Simulation summary

According to RPA@r2SCAN, trigonal BiInSSe2 (P3m1) has an E_f of -0.55 eV/atom. According to B1WC, C7H9N (C2/c) (at 6 GPa) has a theoretical minimum direct energy gap of 4.653 eV. At the rev-vdW-DF2 level, monoclinic vanadium(IV) telluride (ε_biax = +2% in the (010) plane) shows a volume per atom of 24.9 A^3/atom. According to r2SCAN, orthorhombic Nb4ScZrHf2 (Cmm2) (ordered, space group Cmm2, 67% unlike pairs) has a DOS near E_F (about ±0.4 eV) of 1.323 states/eV per atom and an energy per atom referenced to the Cmm2-ordered phase with 0% unlike pairs of 3.926 meV atom⁻¹. According to r2SCAN, tetragonal Al6NiIrRu4 (P4mm) has a length of lattice vector a of 2.980 Å, a unit cell dimension c of 17.64 Å, a density of 8.663 g cm⁻³ and a mean nearest-neighbour distance of 2.558 Å. According to MACE-MPA-0 (machine-learned potential), Ti2V6SiGe3 (C2) has an E_f of -0.34 eV/atom. According to PBEsol, trigonal SrBa3Ge2O6 (P-3m1) (ε_biax = +1% in the (10-10) plane) (remark: doubtful) has an electron effective mass m* of 0.73 mₑ. At the HISS level, cubic Pd4AuSc (F-43m) shows a volume per atom of 16.6 A^3/atom.